| crystal | space group | theory | result |
|---|---|---|---|
| Na2InTiS4 | P2/m | r2SCAN | density of states effective mass for electrons 1.6 mₑ; effective conduction band density of states (300 K) 5e+19 cm⁻³; CB1–CB2 separation within the CBM spin channel 0.26 eV; valence-band hole effective mass 3.6 mₑ; hole density-of-states effective mass 3.2 mₑ; effective density of states for holes at T = 300 K 1.4e+20 cm⁻³ |
| Cs2MoO2S2 | C2/c | r²SCAN+rVV10 | density of states effective mass for electrons 4.4 mₑ; effective conduction band density of states (300 K) 2.3e+20 cm⁻³; energy distance from the lowest conduction band to the next 0.30 eV; valence-band hole effective mass 2.2 mₑ; hole density-of-states effective mass 4.5 mₑ; effective density of states for holes at T = 300 K 2.4e+20 cm⁻³ |